DFT results

We ran transition-state theory on HSE06-D3(BJ) on r²SCAN+rVV10 geometries on one Ne atom on free-standing graphene with a trivacancy (remark: not checked against measurements; assumes that the spin changes freely; rough, by a factor of ten or more; no tunnelling) and found that its log10 of the rate of crossing the barrier through the sheet in s⁻¹ (per opening, from the gas at 1 bar, 25 °C) is -42.6 and its log10 of the rate of crossing the barrier through the sheet in s⁻¹ (per opening, from the gas at 1 bar, 400 °C) is -15.5.
When a single NO molecule on freestanding graphene with a pore formed by removing one six-carbon ring and capping each of the 6 edge atoms with one H is calculated with transition-state theory on HSE06-D3(BJ) on r²SCAN+rVV10 geometries (remark: not checked against measurements; a lower site may be missing; rough, by a factor of ten or more; no tunnelling), the log10 of the rate of crossing the barrier through the sheet in s⁻¹ (per opening, from the gas at 1 bar, 25 °C) is -22.8 and the log10 of the rate of crossing the barrier through the sheet in s⁻¹ (per opening, from the gas at 1 bar, 400 °C) is -7.5.